Calculated properties

PbZnSSe [P3m1, #156], ε_[1-100] = +1.5%, uniaxial; vdW-DF2 (remark: doubtful: the gap is so narrow that the bands may be inverted); hole mass (harmonic mean over directions) 0.307 m_e
CaGeF4 [P4/nmm, #129]; HSE06@PBE; calculated band gap 5.43 eV